According to r²SCAN+D3(BJ), AlGaIn2Zr4 in Cmmm, No. 65 ((001) plane strained biaxially by +1%) has a DOS within ~0.4 eV of E_F of 0.601 states/eV per atom, a strain energy of 2.905 meV atom⁻¹ and a mean in-plane normal stress in the tension-positive convention of 2.224 GPa.